Computed values

DFT (r2SCAN) run on normal Si-Si linkage near the interface of Si-lattice-matched strained Si0.75Ge0.25(001) with SiO2, 1.6 Å into the Si0.75Ge0.25 from interface 1, total charge 0, reaction: Si-Si + HF → Si-F + H-Si (remark: one path at one site in one model; not checked against measurements) finished: initial-state energy relative to the isolated neutral site and gas-phase HF = -0.34 eV, transition-state energy relative to the isolated neutral site and gas-phase HF = 1.61 eV
r2SCAN ΔSCF on r2SCAN+rVV10 geometries run on dehydrated amorphous SiO2 with strained, exposed Si sites and 1.4 free OH/nm², Ga atom (in C2H6Ga; bonded to 2 C, and to O of the surface) of reacted GaMe3 (split into C2H6Ga (on O) and CH3 (on Si)), coverage 0.69 × 10¹⁴ cm⁻² (remark: not checked against measurements; one small patch, and a learned potential made the glass; the surface is metastable, as it has a lower form; other products may be lower) finished: XPS shift ΔE_B of Ga 2p3/2 relative to Ga with 3 C neighbours in trimethylgallium vapour = 0.51 eV, initial-state part of the Ga 2p3/2 shift (relative to Ga bonded to 3 C in gaseous GaMe3) = 1.07 eV, final-state (screening) part of the Ga 2p3/2 shift (relative to Ga bonded to 3 C in gaseous GaMe3) = -0.56 eV
r2SCAN+rVV10 run on wurtzite AlN with Zn on 2.08% of the cation sites and O on 2.08% of the anion sites, fully relaxed Al47ZnN47O supercell, one special quasi-random structure (remark: this method missed its lab check) finished: ε∞ (E ⊥ c) = 4.19, electronic dielectric constant along [0001] = 4.38
ωB97M-V/SMD//B3LYP-D4 run on aqueous cleavage of the Sn-O bond of Sn(OH)3-OIn(OH)2(H2O) (a cluster model of an oxide of In, Ga, Zn or Sn, such as IGZO or ITO) by H2O2 (keeping its O-O bond), 3 additional explicit H₂O, etchant at 1 mol L⁻¹, path starting with binding of the new group at the metal center (remark: this method missed its lab check; the metal has fewer neighbors than in many solids, so may react far more easily than its film; the metal may hold too few waters; ωB97M-V's barriers on metals are below measured ones; forms with a further bridge, which can be much lower, were left out) finished: gas-phase electronic energy component of the Gibbs free energy of activation at 25 °C = -2.9 kJ/mol, continuum solvation component of the Gibbs free energy barrier at 25 °C = 39.8 kJ/mol, ZPE part of the Gibbs barrier (25 °C) = 3.8 kJ/mol, thermal enthalpy term ΔH‡_therm of the Gibbs energy of activation at 25 °C = -2.0 kJ/mol, −TΔS‡ at 25 °C = 4.1 kJ/mol
HSE06 on r2SCAN+rVV10 geometries run on wurtzite AlN with Mg on 16.7% of the cation sites and Ta on 8.33% of the cation sites, (0001) film at +3% biaxial strain, one quasi-random Al36Mg8Ta4N48 cell (remark: this method missed its lab check) finished: calculated band gap E_g (counting any defect levels) = 3.3 eV
ωB97M-V//ωB97X-D3(BJ) run on the gas-phase dissociation RuCpCl(CO)⁻ → RuCl(CO)⁻ + Cp (remark: not checked against measurements) finished: ΔE of dissociation at 0 K = 3.37 eV
r2SCAN ΔSCF on r2SCAN+rVV10 geometries run on Si(100)-(2×1) with two F atoms per dimer, one at each end, surface Si atom (bonded to 3 Si, and to C of the adsorbate; 1.5 Å below the adsorbate-free surface's top heavy atom) beside reacted AlMe3 (split into C2H6AlF (with F from the slab, on F) and CH3 (on Si)), coverage 0.85 × 10¹⁴ cm⁻² (remark: its lab check passed, but had no case like this; other products may be lower) finished: BE(Si 2p3/2) relative to E_vac of the surface prior to adsorption (single-line experimental calibration) = 105.69 eV, Si 2p3/2 binding energy shift relative to the substrate peak = 0.14 eV, Si 2p3/2 core-level shift excluding final-state screening, relative to the same line of the substrate = -0.14 eV, final-state term of ΔE_B(Si 2p3/2) relative to the substrate peak = 0.28 eV
CCSD(T)//ωB97X-D3(BJ) run on the gas-phase dissociative ionization e⁻ + SiOCl2 → SiOCl + Cl⁺ + 2 e⁻ (remark: not checked against measurements) finished: 0 K thermochemical limit for the reaction = 17.21 eV
rev-vdW-DF2 run on InGaZnO4 (amorphous, surface OH: 6.9 nm⁻²), band of the O-H stretch of OH bonded to two Zn (the higher in wavenumber of 2 such; one mode per cell), in-plane cell area of 1.2 nm² (remark: not checked against measurements; one small patch, and a learned potential made the glass) finished: out-of-plane IR intensity per cell = 15 km/mol
ωB97M-V/SMD//B3LYP-D4 run on first transition state in the aqueous cleavage of the Si-O bond of Si(CH3)2(OH)-OSiH3 (a cluster model of a low-k organosilicate) by OH⁻, 3 further explicit waters, etchant at 1 mol/L, associative path; at this point: Si-O forms finished: Si–O(leaving group) Wiberg bond index = 0.62, intrinsic atomic orbital partial charge on the central silicon atom = 1.69 e, charge of the departing O atom in the intrinsic atomic orbital basis = -1.03 e, Si-O WBO (bond being formed) = 0.17
DFT (r2SCAN) run on amorphous In2O3, O atom (bonded to 4 In at 2.12 to 2.47 Å), defect-free, quenched sample 2 (remark: such values missed their lab check; a learned potential made the glass) finished: ¹⁷O quadrupolar coupling constant C_Q = 3.00 MHz, quadrupole asymmetry parameter η = 0.61
r2SCAN on r2SCAN+rVV10 geometries run on bare W(110) slab, surface W atom (bonded to 10 W, and to C and F of the adsorbate; 0.2 Å above the adsorbate-free surface's top heavy atom; one of 2 alike) beside reacted hexafluorobutadiene (split into 3 × F (on W) and C4F3 (on W)), coverage 0.88 × 10¹⁴ cm⁻² (remark: other products may be lower) finished: ground-state Bader charge of W = 0.61 e, Bader charge of W with the core hole (hole charge included) = 0.04 e